We ran DFT (PBEsol) on a neutral vacancy on the Pd sublattice (site 2 of 2) in rhombohedral PtPd4Se8 (R-3m) (52 atoms per supercell, pure elements as reference) and found that its energy of formation is 2.52 eV.